- monoclinic InSc2AlN4 [No. 10]: PET-OMAD-S (machine-learned potential) heat of formation -1.25 eV per atom